{"formula": "monoclinic CaSr2SSe2", "sg": "C2/c, #15", "xc": "PET-OMat-S (machine-learned potential)", "volume [Å³/atom]": 28.6}